Computed values

| Formula | Symmetry | Theory | Energy of mixing from MgAg and MgAu in the Pm-3m structure [meV/atom] |
|---|---|---|---|
| cubic Mg2AgAu | Fm-3m | EAM (force field) | 6.646 |